{"formula": "rhombohedral SrFeTiP3O12", "sg": "R3c, rhombohedral", "xc": "PBEsol+DMFT at 600 K", "share of the density of states projected onto magnetic ions at the poorer edge of that gap [%]": 0.00}
{"formula": "cubic VBaO3", "sg": "Pm-3m, cubic", "xc": "PBEsol+DMFT at 600 K", "share of the density of states projected onto magnetic ions at the poorer edge of that gap [%]": 0.00}
{"formula": "monoclinic Mn3Mg2O8", "sg": "C2/m, monoclinic", "xc": "PBEsol+DMFT at 600 K", "share of the density of states projected onto magnetic ions at the poorer edge of that gap [%]": 61}
{"formula": "monoclinic Ni3Cs2F8", "sg": "C2/m, monoclinic", "xc": "r2SCAN+DMFT at 600 K", "share of the density of states projected onto magnetic ions at the poorer edge of that gap [%]": 75}
{"formula": "FeSiO3", "sg": "C2/c", "xc": "PBEsol+DMFT at 600 K", "share of the density of states projected onto magnetic ions at the poorer edge of that gap [%]": 53}
{"formula": "CaV2O5", "sg": "Pmmn", "xc": "r2SCAN+DMFT at 600 K", "share of the density of states projected onto magnetic ions at the poorer edge of that gap [%]": 84}